First-principles data

| Formula | Symmetry | System | Theory | Remark | Result |
|---|---|---|---|---|---|
| tetragonal ZrSiO<sub>4</sub> | I4<sub>1</sub>/amd | vacancy on the O sublattice complexed with Y on the Zr site (V<sub>O</sub>–Y<sub>Zr</sub>), charge 0, spin 1/2, about Cs symmetry, nucleus: O with 1 Si at 1.62 Å, 1 Zr at 2.12 Å and 1 Y at 2.34 Å, 3.53 Å from the atom with the most spin, mean of 2 alike | HSE06 | this charge is never the stable one | isotropic ¹⁷O hyperfine coupling a -4.02 MHz; axial ¹⁷O hyperfine coupling b (A∥ = a + 2b) -1.77 MHz; quadrupole coupling eQVzz/h of ¹⁷O -3.19 MHz; field-gradient asymmetry η 0.12; net spin on the atom (in its Voronoi cell) 0.018 electrons; net s spin on the atom (in its PAW sphere) 0.001 electrons |
| Si–O bond cleavage in Si(OH)<sub>3</sub>-OSi(OH)<sub>2</sub>F (a cluster model of SiO<sub>2</sub>) by HF<sub>2</sub>⁻ in aqueous solution | - | 3 further explicit waters, etchant at 1 mol/L, associative path | ωB97M-V/SMD//B3LYP-D4 | this method missed its lab check | Gibbs energy barrier at 25 °C (largest rise from the reactants or any minimum reached first) 45.6 kJ/mol; log10 of the Eyring rate per bond in s⁻¹ (25 °C, 1 mol/L of etchant) 4.8; log10 of the second-order Eyring rate constant per bond in L mol⁻¹ s⁻¹ (25 °C, dilute limit) 5.1 |
| α-Al<sub>2</sub>O<sub>3</sub> | - | interstitial Fe atom (Fe<sub>i</sub>), net spin 1 μB at charge -1 and 2 μB at charge -2 | DD-r2SCAN | one charge is never the lowest (negative U); the spin is unsure | transition level above valence band (-1/-2) 8.12 eV; transition level below conduction band (-1/-2) 2.03 eV |
| aminated monoclinic HfO2(001), with 3.8 bridging NH2 and 3.8 bridging OH per nm² | - | band of the bend of NH bonded to two Hf and Si (the higher in wavenumber of 2 such; one mode per cell) at the reacting site after the step N-H* + SiMe3(NMe2) → N-SiMe3* + HNMe2, 1.1 nm² cell | rev-vdW-DF2 | such values missed their lab check in r2SCAN+rVV10; the product may have lower forms | harmonic wavenumber 1105 cm-1 |
| h-BN | - | O on the N site complexed with O on the N site (O<sub>N</sub>–O<sub>N</sub>), at the measured lattice, charge -1, spin 1/2, about C1 symmetry, nucleus: B with 3 N at 1.44 to 1.45 Å, 2.3 Å from the atom with the most spin | r2SCAN on HSE06 geometries | - | quadrupole coupling eQVzz/h of ¹¹B 3.72 MHz; net spin on the atom (in its Voronoi cell) 0.023 electrons |
| Si at the CSL interface of Ru(0001) with two graphene layers | - | one solute atom per 0.82 nm², matched at 13:16 surface cells, rotated by 13.9°, graphene strained by -1% and -1% | RPBE+D4 | the same calculation in r2SCAN missed its lab check; an idealized interface, with no sites tried inside the graphene; its dispersion energy is unsure; its electronic state is unsure | Rice-Wang change in the work of separation per solute atom (negative if embrittling) (solute on the Ru fracture surface) -0.01 eV |
| reaction Hacac* → acac* + H* on Ni/Si-terminated NiSi(010) (axes b < a < c) | - | Hacac: acetylacetone (enol), acac: acetylacetonate | rev-vdW-DF2 | - | O-H distance in the transition state (breaking bond) 1.42 Å; magnitude of the transition state's imaginary frequency (rigid slab) 702 cm-1; net Bader charge on the adsorbate in the transition state -1.87 e; zero-point correction to the forward barrier -0.19 eV |
| aniline adsorbed on fluorinated anatase TiO2(001), with 4.7 terminal F per nm² | - | coverage 0.78 per nm², intact | ωB97M-V//r2SCAN+rVV10 | not checked against measurements; the real surface's reconstruction is left out | adsorption energy (negative if bound) -1.42 eV |
| short-circuited capacitor of tetragonal P4mm PbZr<sub>0.5</sub>Ti<sub>0.5</sub>O<sub>3</sub>(001) with Rh-terminated RhAl(001) electrodes | - | 17 cation planes thick, ending in (Zr,Ti)O2, ordered alloy, CsCl-type RhAl strained to fit the film, abrupt single-domain model, at the interface that the polarization points away from | r2SCAN+rVV10 | not checked against measurements; the electrode is strained by up to 5.2% | distance from the film's outermost cations to the electrode's first plane 2.38 Å; buckling of the electrode's first plane 0.00 Å; Bader charge of the nearer half of the electrode 1.82 e/nm²; mean Bader charge of the film's outermost O -1.19 e; greatest height of the film's O beyond its outermost cations 0.30 Å |
| cubic InP | F-43m | interstitial H atom complexed with Cd on the In site (H<sub>i</sub>–Cd<sub>In</sub>), charge 0, C3v symmetry, atom: the defect's H, with 1 P and 1 Cd as neighbours | r2SCAN | - | bond angle P-H-Cd 180 degrees |
| antipolar o-ZrO<sub>2</sub> (Pbca) with 12.5% Al cation substitution compensated by 3.12% vacancies on the O sublattice | - | clamped to the polar phase's (111) plane at 0% biaxial strain, in its own lowest orientation, one quasi-random Zr28Al4O62 cell | r2SCAN | not checked against measurements; the polar phase is strongly distorted | energy relative to the polar Pca21 film 41.6 meV per formula unit |
| Cu | Fm-3m | cleavage through a sheet of Ru on Cu sites in the (100) plane, 3.92 Ru per nm² or 1 per 4 primitive cells of the plane, neutral cell, cut between atomic planes 1.79 Å apart, with Ru on the relaxed surface after cleaving | r2SCAN | - | Bader charge of Ru -0.12 e; shortest Ru-Cu distance 2.529 Å; height of Ru above the outermost host atom 0.08 Å; magnetic moment of Ru 1.39 μB |
| initially bare ZrN(100), after adsorbing 19.1 O per nm² | - | removal of one surface atom as NO(g), 0.84 nm² cell | rev-vdW-DF2//r2SCAN+rVV10 | not checked against measurements; a rebuilt layer, which a real surface needn't reach; an upper bound; the slab may be too thin | removal energy (at the easiest site found, with any ligands taken from the surface) 3.51 eV |
| hydroxylated α-cristobalite SiO<sub>2</sub>(101) (single silanols, 4.9 OH/nm²) | - | band of the free O-H stretch of weakly hydrogen-bonded OH2 bonded to Y (one mode per cell) at the reacting site after the step Y-O-H* + HfCl4 → Y-O-HfCl3* + HCl (earlier: YCp3 binds at O-H and loses Cp as CpH, then H2O replaces the grafted group's Cp with OH, releasing CpH (twice)), 1.6 nm² cell | PBEsol | another conformer than in r2SCAN+rVV10; one OH had gained or lost an atom beforehand, which the equation doesn't show; the product may have lower forms | mean length of the stretching bonds 0.989 Å |
| single Al adatom on Mo(110)-(2×1)-O with 0.5 ML of O in threefold hollow sites | - | including any reaction with the surface | r2SCAN+rVV10 | this method missed its lab check; it reacts with the surface, and a lower structure may well be missing | binding energy against the free atom (positive if bound) 3.56 eV |
| interstitial H in amorphous SnO2 | - | charge -1, as a hydroxyl whose O is bonded to Sn at 2.05 Å, Sn at 2.25 Å, with the next O 1.57 Å from H | r2SCAN | a learned potential made the glass; this method's wavenumbers just missed their lab check | harmonic O-H stretch wavenumber 2815 cm-1; O-H bond length 1.010 Å; Bader charge of H 0.64 e |
| MoOCl2 adsorbed on Si-terminated Mo3Si(110) precovered with 17.7 Si per nm² | - | 1.35 nm² cell | rev-vdW-DF2 | this method missed its lab check on clean surfaces; an adsorbed state may be short-lived; the search may have missed a lower arrangement of the layer | change in adsorption energy from the clean surface (positive if weaker) 0.43 eV |
| amorphous mixed oxide of indium, gallium and zinc in the atomic proportions 4:1:1 | - | O atom (bonded to 3 In at 2.03 to 2.17 Å), defect-free, quenched sample 6 | LAK on r2SCAN geometries | such values missed their lab check; a learned potential made the glass | quadrupole coupling C_Q of ¹⁷O 4.44 MHz |
| Al2O3 on Al0.25Ga0.75N(0001) | - | N atom (bonded to 2 Al at 1.87 to 1.89 Å and 2 Ga at 1.95 to 1.99 Å; 3.3 Å from the defect's centre; 4.1 Å into the Al0.25Ga0.75N from the interface at the Ga face (0001) of Al0.25Ga0.75N) at an N vacancy (charge -1; 4.0 Å into the Al0.25Ga0.75N from the interface at the Ga face (0001) of Al0.25Ga0.75N) in a stack | PBEsol ΔSCF on HSE06 geometries | atoms' shifts narrowly missed their lab check; one small model of the interface; the glass has partly ordered | core-level N 1s binding-energy shift (relative to the mean line inside the Al0.25Ga0.75N without the defect) -0.82 eV; initial-state part of the N 1s shift (relative to the mean line inside the Al0.25Ga0.75N without the defect) -0.78 eV; final-state (screening) part of the N 1s shift (relative to the mean line inside the Al0.25Ga0.75N without the defect) -0.04 eV |
| SiMe3Cl adsorbed on β-Si3N4(0001) with 6.0 Si-H and 6.0 NH per nm² | - | coverage 0.67 per nm², intact | r2SCAN+rVV10 | - | shortest nonbonded distance from adsorbate Cl to surface H 2.61 Å; largest change in Si-Cl bond length on adsorption 0.024 Å |
| solid Sr(C11H14F6NO3)2 (C11H14F6NO3 has SMILES CCOCCOCCN=C(C=C([O-])C(F)(F)F)C(F)(F)F) | - | molecular crystal, space group P21, 4 formula units per primitive cell, hypothetical packing copied from the Ba analogue | r2SCAN-D4//rev-vdW-DF2 | the same calculation in rev-vdW-DF2 missed its lab check on differences between like compounds | static sublimation energy (no vibrations) 153.9 kJ/mol; sublimation enthalpy at 298 K (estimated as the static energy minus 2RT) 148.9 kJ/mol; D4 dispersion part of the static sublimation energy 96.9 kJ/mol |
| the aqueous equilibrium [Sn(C2H7O7P2)(H2O)4]⁺ ⇌ [Sn(C2H6O7P2)(H2O)3] + H2O + H⁺ | - | ligand, in any protonation state: 1-hydroxyethane-1,1-diphosphonate | ωB97M-V/C-PCM//B3LYP-D4 with no outer waters and a literature proton hydration energy | the same calculation in ωB97M-V/SMD missed its lab check | pKa at 25 °C -7.6 |
| C_Si near the SiO<sub>2</sub>/4H-SiC polar-face interfaces (model 3) | - | 0.8 Å into the 4H-SiC from interface 1, the Si face, (0001), of 4H-SiC against SiO2, at a site bonded to 3 C + 1 O | HSE06 | one site in one model; a metastable level; its rebonding leaves an atom further out short of a bond; this method missed its lab check; includes rebonding | vertical level above valence band of 4H-SiC (charge +2 to +1) 1.58 eV; relaxation energy after the vertical transition (charge +2 to +1) 1.27 eV; mass-weighted displacement ΔQ between the charge states (+2/+1) 11.7 amu^½ Å |
| alpha-GaN | - | vacancy on the N sublattice complexed with In on the Ga site (V<sub>N</sub>–In<sub>Ga</sub>), in its lowest form at each charge | DD-r2SCAN | not checked against measurements | relaxation volume (charge +2, Fermi level at the valence band top) 10.3 Å³; relaxation volume (charge +2, Fermi level at the conduction band bottom) 22.4 Å³; slope of the formation energy with tensile biaxial strain in the (001) plane (charge +2, Fermi level at the valence band top) -251 meV/%; slope of the formation energy with tensile strain under uniaxial stress along [100] (charge +2, Fermi level at the valence band top, minimum over orientations) -110 meV/%; slope of the formation energy with tensile strain under uniaxial stress along [100] (charge +2, Fermi level at the valence band top, maximum over orientations) -71 meV/% |
| diamond cubic Si | - | interstitial Cr atom complexed with Ga at a substitutional site (Cr<sub>i</sub>–Ga<sub>Si</sub>), charge 0, spin 5/2, about C3v symmetry, nucleus: Si with 4 Si at 2.36 Å, 4.53 Å from the atom with the most spin, mean of 3 alike | r2SCAN on HSE06 geometries | the isotropic part lacks core polarization | isotropic ²⁹Si hyperfine coupling a -3.62 MHz; axial ²⁹Si hyperfine coupling b (A∥ = a + 2b) -0.16 MHz |
| NiSi2 | Fm-3m | dissolved Rh, rich limits set by the pure elements or spontaneous vacancies, ignoring other compounds | RPBE on r2SCAN geometries | the same calculation in r2SCAN missed its lab check; this route is in doubt | equilibrium activation energy of diffusion by Ni vacancies, from its most stable site (Ni-rich) 6.41 eV; equilibrium activation energy of diffusion by Ni vacancies, from its most stable site (Si-rich) 4.86 eV |
| zinc-blende SiGe | F-43m | Ga on Si's site next to a vacancy of Ge, an ordered alloy, net spin 0 μB at charge +1 and 1 μB at charge 0 | r2SCAN | the same atoms are lower as another defect; one charge would lose its carrier to a band; such barriers missed their lab check, and real ones can be far lower | Marcus capture barrier (electron capture at charge +1) 2.18 eV; classical capture barrier from the configuration-coordinate curves (hole capture at charge 0) 0.04 eV; Marcus capture barrier (hole capture at charge 0) 0.04 eV |
| GaF3(01-12) at its fivefold site | - | ligand transfer F* + SiCl3(CH3) → Cl* + SiFCl2(CH3), which hands Cl to a top Ga atom (originally bonded to 5 F), 2.01 nm² cell | RPBE//r2SCAN+rVV10 | r2SCAN+rVV10 missed its lab check on barriers; a more strongly bound state lies off this path; the ligand ends on another atom | overall barrier (largest rise from any state to a later one, desorption included) 0.89 eV |
| Na/Y co-substituted ZnO in the layered hexagonal phase, kept flat, with cation-site fractions of 16.7% and 16.7%, respectively | - | stress-free, one quasi-random Zn32Na8Y8O48 cell | LDA | not checked against measurements | energy relative to the wurtzite phase 39.4 meV per formula unit |
| gas-phase ligand exchange Cu(dmap)2 + SiH2Cl2 → CuH(dmap) + SiHCl2OCH(CH2N(CH3)2)(CH3) | - | dmap: 1-dimethylamino-2-propoxide | ωB97M-V//ωB97X-D3(BJ) | not checked against measurements | reaction enthalpy at 298 K 11.7 kJ/mol; Gibbs energy of reaction at 100 °C and 1 bar 4.7 kJ/mol; Gibbs energy of reaction at 200 °C and 1 bar 2.5 kJ/mol; Gibbs energy of reaction at 300 °C and 1 bar 0.1 kJ/mol; Gibbs energy of reaction at 400 °C and 1 bar -2.3 kJ/mol |
| gaseous Cu(nacnac)(NCMe) | - | name: (acetonitrile)(N,N'-dimethyl-2,4-pentanediiminato)copper | G0W0@ωB97X-D3(BJ)//ωB97X-D3(BJ) | not checked against measurements | binding energy of occupied level 25 (counted from the highest, with levels of like energy grouped) 17.9 eV; binding energy of occupied level 26 (counted from the highest, with levels of like energy grouped) 20.7 eV; binding energy of occupied level 27 (counted from the highest, with levels of like energy grouped) 21.7 eV; binding energy of occupied level 28 (counted from the highest, with levels of like energy grouped) 22.3 eV; binding energy of occupied level 29 (counted from the highest, with levels of like energy grouped) 23.3 eV; binding energy of occupied level 30 (counted from the highest, with levels of like energy grouped) 23.9 eV |
| wurtzite AlN | P6<sub>3</sub>mc | Si on the Al site complexed with Li on the Al site (Si<sub>Al</sub>–Li<sub>Al</sub>), charge 0, C1 symmetry, local vibrational mode: the 2nd highest of 2, mainly a stretch of N-Li, in a phonon gap | r2SCAN | its lab check passed, but had no case like this | isotope shift of the harmonic wavenumber (¹⁵N in place of ¹⁴N at an N 1.95 Å from the defect's Li) -4.8 cm-1 |